First-principles data

Task: estimate the HSE06-D3(BJ)//r2SCAN+rVV10 result for the reaction Hf(acac)2* + F* + Hacac(g) → Hf(acac)3* + HF(g) at a top Hf atom (originally bonded to 6 F; already out on the surface, 6.3 Å from its lattice site) on fluorinated m-HfO₂(1̄11) with 18.3 F/nm² (restructured surface, 1.31 nm² supercell) (remark: not checked against measurements; crowded by its periodic images; the surface has many rebuilt forms, and lower ones may exist; the surface is metastable, as it has a lower form).
Answer: reaction energy of the ligand's uptake -0.15 eV

Q: What does rev-vdW-DF2//r2SCAN+rVV10 give for the etch step (*O)SiCl3 + HF(g) → *OH + SiCl3F(g) (HF breaking the last Si-O back bond; once the site has reacted with 2 HCl) on α-cristobalite SiO2(101) with 4.9 Cl per nm² (1.63 nm² cell) (remark: not checked against measurements)?
A: The adsorption energy before reaction (negative if bound) is -0.26 eV, the reaction energy (from the separated reactants to the separated products) is -0.07 eV, the reaction energy (from the separated reactants to the separated products, at the best site found) is -0.10 eV, the reaction energy (from the separated reactants to the adsorbed products, before desorption) is -0.38 eV and the desorption energy of the gaseous product is 0.31 eV.

Q: What does r2SCAN on HSE06 geometries give for the titanium-fluorine pair (Ti_Hf–F_O) in tetragonal hafnium(IV) silicate [I4₁/amd] (charge 0, spin 1/2, about Cs symmetry, nucleus: Hf with 8 O at 2.11 to 2.27 Å, 3.57 Å from the atom with the most spin)?
A: The net spin on the atom (in its Voronoi cell) is 0.004 electrons.

Q: What does r2SCAN give for substitutional vanadium on the tellurium site in paratellurite (tellurium(IV) oxide) (remark: this charge state isn't settled)?
A: The distance from the V atom to its nearest neighbour, O (charge -1) is 1.81 Å and the displacement of the V atom from the lattice site (charge -1) is 0.27 Å.

Task: estimate the rev-vdW-DF2 result for the reaction 4/3 Al(CH3CH(CH2)CH3)3(g) + 1/2 [RhCl(CO)2]2(g) → RhAl(s) + 1/3 AlCl3(g) + 4 CH3C(CH2)CH3(g) + 2 CO(g) + 2 H2(g) (remark: this method missed its lab check, putting depositions too far uphill).
Answer: electronic reaction energy 1.29 eV, reaction free energy with each gas at 1 bar (200 °C) -3.87 eV, reaction free energy with each gas at 1 bar (300 °C) -4.80 eV and reaction free energy with each gas at 1 bar (400 °C) -5.73 eV

Task: estimate the ωB97M-V/SMD//B3LYP-D4 result for transition state 1 in the aqueous-phase Si–O scission of the SiO₂ model cluster Si(OH)₂F-OSi(OH)₃ by HF (4 further explicit waters, etchant at 1 mol/L, associative path; at this point: Si-F forms).
Answer: Si-O Wiberg bond order (bond to the leaving group) 0.71, intrinsic atomic orbital charge on the central Si 1.98 e, intrinsic atomic orbital charge on the leaving O -1.02 e and Si-F Wiberg bond order (forming bond) 0.20

Task: estimate the HSE06 ΔSCF on r2SCAN+rVV10 geometries result for a Cl atom (in Cl3Zr; bonded to Zr; accepting an H bond from O; one of 3 alike) of the adsorbed product of the step O-H* + ZrCl4 → O-ZrCl3* + HCl on hydroxyl-covered anatase TiO₂(001) with a terminal OH density of 4.7 × 10¹⁴ cm⁻² (surface coverage 0.78 nm⁻²) (remark: its lab check passed, but had no case like this; the real surface's full reconstruction is left out; the product may have lower forms).
Answer: core-level Cl 2p3/2 binding energy (from the vacuum level of the adsorbate-free surface, calibrated to one measured line) 204.18 eV

Q: What does HSE06//r2SCAN+rVV10 give for the initially clean TiO₂-terminated tetragonal SrTiO₃(001) slab with 7.4 HCl per square nanometre adsorbed (cell area 1.21 nm²) (remark: a rebuilt layer, which a real surface needn't reach)?
A: The shift of the vacuum level from the unmodified surface (against the potential deep in the slab) is 0.97 eV.

Task: estimate the r2SCAN result for the monoclinic gallium sesquioxide(101) surface [C2/m] (β-gallia-type structure, axes b < c < a, β = 104°, 16.4 Å slab, relaxed in the 1×1 cell, a corrugated cut whose sides interlock by 1.27 Å, with Ga outermost on both sides, for the O atom 0.36 Å below the outermost atom) (remark: may depend on the slab's thickness; the clean faces are a reconstruction, which may need heat to form).
Answer: outward displacement from the bulk site 0.01 Å, lateral displacement from the bulk site 2.07 Å, Bader charge -1.20 e and shortest O-Ga distance 1.773 Å

Task: estimate the r2SCAN with half a core hole result for the mean spectrum of 8 random O atoms in amorphous In-Ga mixed oxide with a molar In-to-Ga ratio of 2:1 (quenched structure 1, no defects, broadening of 1 eV, energy axis shifted so the ZnO peak matches experiment) (remark: such values missed their lab check; a learned potential made the glass).
Answer: onset of the O K-edge absorption (where the cross-section reaches 0.25 Mb) 531.96 eV, centroid of the O K-edge absorption (over 528 to 548 eV) 538.72 eV, peak energy of the O K-edge absorption (1st of 2 peaks) 537.0 eV and peak energy of the O K-edge absorption (2nd of 2 peaks) 545.2 eV

Task: estimate the r2SCAN result for an O atom (bonded to 1 In and 2 Ga; 3.57 Å from the defect) at an O vacancy (charge 0; the missing O was bonded to 1 In and 2 Ga; nearest metals Ga at 1.6 Å, Ga at 2.1 Å, In at 2.2 Å, Ga at 3.0 Å and Ga at 3.3 Å) in amorphous In-Ga mixed oxide with a molar In-to-Ga ratio of 1:5 (remark: not checked against measurements; a learned potential made the glass; with the core hole its sign may differ).
Answer: initial-state O 1s binding-energy shift (relative to its element's mean in the defect-free film) -0.38 eV and initial-state O 1s binding-energy shift (relative to the same atom without the defect) -0.37 eV

Task: estimate the LDA result for lutetium-doped tetragonal ZrO₂ (space group P42/nmc) with Lu on 6.25% of its cation sites and compensating vacancies on 1.56% of its O sites (coherent with the (111) plane of the polar phase at 0% biaxial strain, in its own most stable orientation, one SQS supercell (Zr₃₀Lu₂O₆₃)) (remark: the same calculation in r2SCAN+rVV10 missed its lab check).
Answer: energy relative to the polar Pca21 film -12.9 meV per formula unit

Task: estimate the PBEsol result for HfO₂ (polar orthorhombic, No. 29) doped with Y on 6.25% of cation sites and H on 3.12% of anion sites (zero stress, single Hf₃₀Y₂O₆₂H₂ SQS, lowest-energy unconstrained switching path found, 32 f.u. reversed) (remark: not checked against measurements).
Answer: switching barrier 46.2 meV per formula unit

Task: estimate the PBEsol result for cubic elemental rhodium [Fm3̄m] (tensile axis ∥ [221], all other σ_ij = 0) (remark: the same calculation in r2SCAN missed its lab check; in r2SCAN an instability sets in before the peak).
Answer: ideal tensile strength (first peak of the true stress) 26.4 GPa

Q: What does HISS give for substitutional oxygen (O_C) in cubic carbon [Fd3̄m] (net magnetization 0 μB (q = 0), 1 μB (q = -1)) (remark: the spin is unsure; may be a broken-symmetry spin state; other motions may carry the capture; such barriers missed their lab check, and real ones can be far lower)?
A: The Marcus capture barrier (electron capture at charge 0) is 1.09 eV.

Q: What does HISS give for an O vacancy near the o-Hf₀.₅Zr₀.₅O₂(100)/a-Al₂O₃ interface (interface 1, depth 0.7 Å into a-Al₂O₃, CN(Al) = 2, CN(Hf) = 1) (remark: one site in one model; a lower structure may be missing; the same calculation in HSE06 missed its lab check)?
A: The transition level above valence band of orthorhombic Hf0.5Zr0.5O2 (+2/+1) is 5.10 eV.

Q: What does DD-r2SCAN give for Si on Al's site in α-Al2O3 [R-3c] (net spin 0 μB at charge -1 and 1 μB at charge -2) (remark: it has rearranged away from the named sites; from an extrapolated curve; such barriers missed their lab check, and real ones can be far lower)?
A: The Marcus capture barrier (electron capture at charge -1) is 0.17 eV.

Q: What does HSE06 ΔSCF on r2SCAN+rVV10 geometries give for a C atom (bonded to H, 2 C and Ru, and to Hf of the surface) of intact adsorbed Ru(EtCp)2 on fluorinated monoclinic HfO2(001), with 7.6 bridging F per nm² (coverage 0.95 per nm²) (remark: not checked against measurements; one of several forms of this termination; the surface is metastable, as it has a lower form)?
A: The core-level C 1s binding-energy shift (relative to C bonded to H, 2 C and Ru in gaseous Ru(EtCp)2, 1.43, 1.43 and 2.18 Å from its heavy neighbours) is -0.09 eV.

Q: What does HISS give for the vacancy-sulfur pair (V_N–S_N) in gallium mononitride (net magnetization 1 μB (q = +1), 0 μB (q = 0)) (remark: such values missed their lab check)?
A: The relaxation energy (charge +1, from the geometry of charge 0) is 0.80 eV, the Huang Rhys factor (charge +1, from the geometry of charge 0) is 27, the effective phonon energy (charge +1, along the +1/0 configuration coordinate) is 26 meV, the relaxation energy (charge 0, from the geometry of charge +1) is 0.81 eV, the Huang Rhys factor (charge 0, from the geometry of charge +1) is 25 and the effective phonon energy (charge 0, along the +1/0 configuration coordinate) is 29 meV.

Q: What does G0W0@ωB97X-D3(BJ)//ωB97X-D3(BJ) give for gaseous SiCpCl2 (name: dichloro(cyclopentadienyl)silicon) (remark: not checked against measurements)?
A: The binding energy of occupied level 13 (counted from the highest, with levels of like energy grouped) is 14.2 eV, the binding energy of occupied level 14 (counted from the highest, with levels of like energy grouped) is 14.3 eV, the binding energy of occupied level 15 (counted from the highest, with levels of like energy grouped) is 14.7 eV, the binding energy of occupied level 16 (counted from the highest, with levels of like energy grouped) is 16.6 eV, the binding energy of occupied level 17 (counted from the highest, with levels of like energy grouped) is 17.0 eV and the binding energy of occupied level 18 (counted from the highest, with levels of like energy grouped) is 17.6 eV.

Task: estimate the r2SCAN with half a core hole result for an O atom (neighbours Ga at 1.78 Å (which has 4 O), Ga at 1.79 Å (4 O)) in amorphous Ga-Zn oxide (Ga:Zn = 2:1) (defect-free, quenched sample 4, 1 eV broadening, energy scale calibrated to ZnO's measured peak) (remark: not checked against measurements; a learned potential made the glass).
Answer: peak cross-section of the O K-edge absorption (1st of 4 peaks) 0.97 Mb, peak cross-section of the O K-edge absorption (2nd of 4 peaks) 1.08 Mb, peak cross-section of the O K-edge absorption (3rd of 4 peaks) 0.63 Mb and peak cross-section of the O K-edge absorption (4th of 4 peaks) 0.52 Mb

Task: estimate the rev-vdW-DF2 result for Si₂Cl₆* dissociation into SiCl₂SiCl₃* and Cl* on Si-terminated C54 TiSi₂(111) with 8.8 Si adatoms per nm² (A = 1.36 nm²) (remark: this method missed its lab check on clean surfaces' barriers; DFT didn't follow the whole path).
Answer: activation barrier from the adsorbed reactant 0.45 eV, reverse activation barrier from the separately adsorbed products 1.09 eV, energy of the transition state relative to the gas-phase reactant -0.10 eV and energy of the transition state less that on the clean surface, both relative to the gas -0.02 eV

Q: What does ωB97X-D3(BJ) give for the reaction of InF₃ with CH₃OH to form In(CH₃O)F₂ and HF in the gas phase?
A: The reaction entropy at 298 K and 1 bar is -5.2 J/(mol K).

Q: What does transition-state theory on r2SCAN+rVV10 give for a single Ta adatom on Al(111) under 3% of biaxial compression (remark: not checked against measurements; the adatom is metastable, as it's lower once it enters or rearranges the surface)?
A: The rate per path of hopping in the easiest direction (25 °C) is 48 s⁻¹, the rate per path of hopping in the easiest direction (100 °C) is 7200 s⁻¹, the rate per path of hopping in the easiest direction (250 °C) is 2.2e+06 s⁻¹ and the rate per path of hopping in the easiest direction (400 °C) is 5.2e+07 s⁻¹.

Q: What does transition-state theory with Eckart tunneling on PBE0-D3(BJ)//ωB97X-D3(BJ) give for the metathesis reaction TiH₃I + SiH₄ → TiH₄ + SiH₃I in the gas phase (remark: not checked against measurements)?
A: The log10 of the rate constant in cm³ molecule⁻¹ s⁻¹ (100 °C, high-pressure limit) is -26.5, the log10 of the rate constant in cm³ molecule⁻¹ s⁻¹ (200 °C, high-pressure limit) is -22.9, the log10 of the rate constant in cm³ molecule⁻¹ s⁻¹ (300 °C, high-pressure limit) is -20.5 and the log10 of the rate constant in cm³ molecule⁻¹ s⁻¹ (400 °C, high-pressure limit) is -18.9.

Q: What does r2SCAN+rVV10 give for one He atom in SiOₓ (amorphous, x = 1.75, cell formula Si₄₀O₇₀) (at rest in the lowest-energy site of one cell, centered 3.09 Å from the nearest atom of the pristine glass, shortest contact He–O 3.10 Å) (remark: the glass is a bond-switching model)?
A: The Bader charge of He is -0.01 e, the largest displacement of an atom of the glass is 0.02 Å and the strain energy of the glass is 0.00 eV.

Q: What does PBEsol give for the band of the rock of CH3 bonded to N (the 2nd highest in wavenumber of 4 such; one mode per cell) at the reacting site after the step SiMe3(NMe2) → SiMe3* + NMe2* on Mo(110), with half a layer of O in threefold hollows (2×1) (1.1 nm² cell) (remark: such values missed their lab check in r2SCAN+rVV10; the product may have lower forms)?
A: The harmonic wavenumber is 1117 cm-1.

Task: estimate the r2SCAN result for the O atom (of those within 4 Å) whose 1s level changes most at interstitial H (charge -1) in amorphous In-Ga-Zn oxide (In:Ga:Zn = 4:1:1) (remark: such values missed their lab check; a learned potential made the glass; some sites aren't minima in HSE06; some sites include a lasting rearrangement of the glass; most sites probably have a lower form).
Answer: size of the quadrupole coupling C_Q of ¹⁷O (mean over the 4 sites where it's bonded to 2 In and 1 Zn) 3.63 MHz, size of the quadrupole coupling C_Q of ¹⁷O (mean over the 3 sites where it's bonded to 3 In) 5.32 MHz, size of the quadrupole coupling C_Q of ¹⁷O (mean over the 4 sites where it's bonded to 4 In) 2.43 MHz and size of the quadrupole coupling C_Q of ¹⁷O (mean over the 3 sites where it's bonded to 1 In and 2 Ga) 5.70 MHz

Q: What does RPBE//rev-vdW-DF2 give for CH₃O on (0001)-oriented ruthenium with a preadsorbed MeCp density of 1.9 × 10¹⁴ cm⁻² (A = 1.59 nm²) (remark: the same calculation in rev-vdW-DF2 missed its lab check on clean surfaces; the clean surface's cell may differ in width)?
A: The change in adsorption energy from the clean surface (positive if weaker) is 0.15 eV.

Q: What does r2SCAN+rVV10 give for a single adatom of N on a one-layer-thick MoSe₂ sheet (remark: this method missed its lab check on barriers; the adatom is metastable, as it's lower once it enters or rearranges the surface; it may sink or react before it hops)?
A: The hopping diffusion barrier in the easiest direction is 1.587 eV.

Q: What does HSE06 give for the magnesium-boron pair (Mg_Si–B_Si) in 4H-carborundum (4H polytype, charge +1, spin 1, on the quasi-cubic site of Si and the quasi-cubic site of Si, about C1 symmetry, nucleus: Si with 4 C at 1.85 to 1.88 Å, 1.85 Å from the atom with the most spin) (remark: the isotropic part lacks core polarization)?
A: The isotropic ²⁹Si hyperfine coupling a is 14.3 MHz and the axial ²⁹Si hyperfine coupling b (A∥ = a + 2b) is 0.23 MHz.

Task: estimate the harmonic transition-state theory on r2SCAN+rVV10//rev-vdW-DF2 result for the reaction Ni(CH2CHCH2)(Cp)* → Ni(CH2CHCH2)* + (Cp)* on Si-terminated NiSi2(111) precovered with 5.2 I per nm² (A = 1.15 nm²) (remark: the same calculation in rev-vdW-DF2 missed its lab check on clean surfaces' barriers; DFT didn't follow the whole path; may be too fast, as any rise to the separated fragments isn't counted).
Answer: log10 of the forward rate constant in s⁻¹ (200 °C) 3.4, log10 of the forward rate constant in s⁻¹ (300 °C) 5.0 and log10 of the forward rate constant in s⁻¹ (400 °C) 6.2